First-principles data

| Crystal | System | Theory | Remark | Bader charge of Rh (ground state) [e] | Bader charge of Rh (with the core hole, counting its charge) [e] |
|---|---|---|---|---|---|
| bare Rh(111) slab | surface Rh atom (bonded to H and 9 Rh; level with the adsorbate-free surface's top heavy atom; one of 6 alike) beside reacted SiH3(NMe2) (split into C2H6NSi (on Rh) and 3 × H (on Rh)), 1.01 nm⁻² coverage | r2SCAN on r2SCAN+rVV10 geometries | other products may be lower | -0.01 | -0.13 |